Simulation summary

CoMnY4Si4 (space group P2_1/m, monoclinic) / r2SCAN / cell volume per atom 20 Å^3/atom
ZrScAg3Te5 (space group C222_1, orthorhombic) / r²SCAN+rVV10 / cell volume per atom 26 Å^3/atom
NiAs-type BiNi (space group P6_3/mmc, hexagonal) / r²SCAN+rVV10 / cell volume per atom 19 Å^3/atom
ZrCuLaN2 (space group P2_1/m, monoclinic), NSP calculation / r2SCAN / cell volume per atom 15 Å^3/atom
Fe6Ni2N (space group P4/mmm) / r2SCAN / cell volume per atom 11 Å^3/atom
BaTi2PdAs4 (space group Cmcm) / r2SCAN / cell volume per atom 22 Å^3/atom
TiHfSbSe6 (space group P-1, triclinic) / r²SCAN+rVV10 / cell volume per atom 26 Å^3/atom
defect stannite ZnGa2Se4 (space group I-42m) / HSE06 / cell volume per atom 24 Å^3/atom